First-principles data

Crystal  Symmetry  System  Theory  Formation energy [eV/atom]
ZnGa<sub>2</sub>O<sub>2</sub>  Pbca  -  r²SCAN  -1.23
Mn2Au3Si  P21/m  -  r²SCAN  -0.19
Ag<sub>3</sub>PdGaO<sub>4</sub>  C2/m  -  r²SCAN  -0.80
TiMoCo<sub>2</sub>Ge<sub>2</sub>  I-42d  -  r2SCAN+rVV10  -0.44
CuCo<sub>2</sub>Se<sub>3</sub>  Cmcm  -  r2SCAN+rVV10  -0.11
Sr2Sc2B4O11  P-1  -  r²SCAN  -3.11
Sr<sub>5</sub>O<sub>3</sub>  P4/nmm  -  r²SCAN  -2.12
NbRu  R-3m  ISPIN = 1  r²SCAN  -0.24